Calculations on CdMg₇S₆Se₂ in P3m1, no. 156 with LMBJ yield an electron effective mass of 0.40 m_e.
With PBEsol, we obtain for K₂SI₃Br₃ in Fmm2, no. 42 a lowest optical phonon at the zone centre (negative if imaginary) of -30.77 cm⁻¹.
Calculations on Pb₃HgTe₄ in P1, no. 1 (P1 ordering, 46% unlike pairs) with PBEsol (remark: doubtful: the gap is so narrow that the bands may be crossed or inverted) yield a computed band gap of 0.10 eV.
Calculations on La₂CoO₄ in Cmce, no. 64 (collinear AFM, moments changing sign from one (001) plane to the next) with r2SCAN (remark: doubtful: it includes the strain energy of another functional's geometry) yield an energy relative to the ferromagnetic start of -36.64 meV per Co atom.
With r2SCAN+D3(BJ), we obtain for SbS₂ in C2/m, no. 12 (under biaxial strain of +1.5% in the (001) plane) a computed band gap of 1.26 eV.
With r2SCAN, we obtain for Pr₂Zr₂O₅S₂ in I4/mmm, no. 139 (under biaxial strain of +3% in the (001) plane) a volume of 18.1 Å³/atom.
When FePd (P4/mmm) is measured, the ordered moment is 2.9 μB (for Fe, neutron diffraction). With vdW-DF-cx, we obtain for FePd in Pm3̄m, no. 221 (remark: not the ground state) a largest spin moment on one atom of 3.019 μB.
With r2SCAN+SOC, we obtain for Ba₃SrFe₂S₉ in P3m1, no. 156 (remark: not the ground state) a magnetic moment of 0.01 μB/atom.
Calculations on ZrPt₅Ag₂ in I4/mmm, no. 139 with HSE06 yield a volume of 16.2 Å³/atom.
With TM, we obtain for Pt4NiGa in Cmmm (spins ferromagnetic) a computed band gap of 0.00 eV.
Calculations on Fr3KBr4 in Cmmm (+3% uniaxial strain along [010], other dimensions held) with HSE06 (remark: doubtful) yield a hole mass (harmonic mean over directions) of 1.409 m_e.
With LDA, we obtain for MnFeCo₃Ni₃ in P4mm, no. 99 (under biaxial strain of +1.2% in the (001) plane) a density of states within about 0.2 eV of the Fermi level of 1.400 states/eV per atom, a spin polarisation near the Fermi level of 11.82 % and a largest spin moment on one atom of 2.557 μB.
Calculations on Mg₃HgZnSe₅ in R3m, no. 160 with PET-MAD-S 1.6 (machine-learned potential) yield a lowest optical phonon at the zone centre (negative if imaginary) of 22.34 cm⁻¹.
With r2SCAN+D3(BJ), we obtain for Ce₂GeCl₂ in P3̄m1, no. 164 (pressurized to 8 GPa) a volume of 23.7 Å³/atom.
With PBEsol, we obtain for DyTlSe₂ in R3̄m, no. 166 a volume of 27.7 Å³/atom.
With r2SCAN, we obtain for Cu₂CrSiSe₄ in I4̄2m, no. 121 a magnetic moment of 0.50 μB/atom.